First-principles data

Ca2CuAuAs2 in P-6m2 by r2SCAN → formation enthalpy -0.9 eV per atom
Nd₂Co₁₅Ga₂ in R-3m by r2SCAN → density of states at the Fermi level 0.65 per eV per atom